According to rev-vdW-DF2//r2SCAN+rVV10, the reaction O-H* + HfCp(NMe2)3 → O-Hf(C5H5)(NMe2)2* + HNMe2 (HfCp(NMe2)3 = (cyclopentadienyl)tris(dimethylamido)hafnium) at a full inhibitor layer of (dimethylamino)trimethylsilane (bound by SiMe3(NMe2) + H* → SiC3H9* + C2H7N; 2.8 per nm²) on amorphous SiO2 with 4.1×10¹⁴ OH/cm² (1.45 nm² cell) (remark: not checked against measurements; from a constrained structure, not a true saddle; one patch of a glass that a learned potential made; the slab has a lower form) has an apparent activation energy relative to the separated reactants of 1.88 eV, a barrier height measured from the adsorbed state of 2.41 eV and a ΔE‡ shift of the TS level by the inhibitor (inhibited − uninhibited, best site on each) of 3.34 eV.
At the ωB97M-V//r2SCAN+rVV10 level, the reaction O-H* + Mo(NtBu)2(NMe2)2 → O-Mo(NtBu)2(NMe2)* + HNMe2 (Mo(NtBu)2(NMe2)2 = bis(tert-butylimido)bis(dimethylamido)molybdenum) at a full inhibitor layer of butylphosphonic acid (bound by BuPO3H2 + OH* → PC4H10O3* + H2O; 5.4 per nm²), less one molecule per cell, on amorphous Al2O3 with 7.2×10¹⁴ OH/cm² (1.11 nm² cell) (remark: not checked against measurements; from a constrained structure, not a true saddle; one patch of a glass that a learned potential made; the reference layer relaxed to a lower form; the slab has a lower form) shows an apparent activation energy relative to the separated reactants of 7.07 eV and a ΔE‡ shift of the TS level by the inhibitor (inhibited − uninhibited, best site on each) of 8.32 eV.